First-principles data

regular Si-Si bond with added O near the interface of SiO2 on Si0.5Ge0.5(001) strained to Si, located in Si0.5Ge0.5, interface 1 at a distance of 1.6 Å by HSE06 (remark: one site in one model; not checked against measurements) → passivation energy referenced to molecular O2 (negative = exothermic, E_F at mid-gap of Si0.5Ge0.5) -4.34 eV, passivation reaction energy (negative if exothermic) from H2O, releasing H2 (Fermi level at mid-gap of Si0.5Ge0.5) -1.72 eV